First-principles data

Compound & Symmetry & Case & Theory & Remark & Result & expt. \\
\hline
SnPt$_6$Cr & P4/mmm & - & BLYP+SOC & - & electronic density of states near the Fermi level (within about 0.2 eV) 0.958 states/eV per atom; highest spin moment of any atom 2.695 μ_B; maximum absolute local orbital moment 0.153 μ_B & - \\
C$_{20}$H$_8$N$_2$S$_4$ & P2$_1$ & P = 1.5 GPa & r²SCAN+D3(BJ) & without LO-TO splitting & highest Γ-point phonon frequency 3268 cm⁻¹ & - \\
VLiNO & Pmmn & - & PET-OMAD-S (machine-learned potential) & - & bulk modulus B 168 GPa & - \\
Ir$_2$CoTi$_3$Si$_3$ & P3m1 & - & DFT-PBEsol & - & electronic density of states near the Fermi level (within about 0.2 eV) 0.712 states/eV per atom & - \\
FeLuC$_2$ & P4/nmm & - & PET-OMat-S (machine-learned potential) & - & ΔE$_f$ -0.33 eV atom⁻¹ & - \\
ZrNaPO$_5$ & C2/c & biaxial ε$_∥$ = +2.4%, (001) plane & DFT-PBEsol & - & median photon energy of the optical transitions 9.232 eV; energy difference ΔE with respect to the unstrained lattice 6.544 meV/atom; direction-averaged in-plane stress σ$_{ip}$ (positive for tension) 3.606 GPa & - \\
Pb$_2$Cd$_2$Sb$_3$P & C2 & - & DFT-PBEsol & - & density ρ 6.479 g/cm³; avg. NN distance r$_{NN}$ 2.663 Å; length of lattice vector a 14.26 Å; b-axis length 6.466 Å; c-axis lattice parameter 6.380 Å; conventional-cell β 115.5 deg & - \\
Pt$_9$FeMo$_2$ & P4/mmm & - & PET-OMat-S (machine-learned potential) & - & G$_H$ 89.08 GPa; VRH Young's modulus 236.3 GPa; elastic modulus C$_{11}$ 314.6 GPa; elastic modulus C$_{12}$ 185.5 GPa; elastic modulus C$_{13}$ 185.8 GPa; elastic modulus C$_{33}$ 301.0 GPa & - \\
fcc Pt & - & - & vdW-DF-cx & - & bulk modulus B 283 GPa & bulk modulus 277 GPa (isothermal) \\
IrMo & Pm$\bar{3}$m & - & PET-OMAD-S (machine-learned potential) & - & ΔE relative to Pmma 664.3 meV/atom & - \\
Zr4GaPbC2 & P-6m2 & - & DFT-r2SCAN & - & electronic density of states near the Fermi level (within about 0.2 eV) 0.284 states/eV per atom & - \\
Sr2Mg2ZnAu3In4 & Cm & - & DFT-r2SCAN & - & electronic density of states near the Fermi level (within about 0.4 eV) 0.350 states/eV per atom & - \\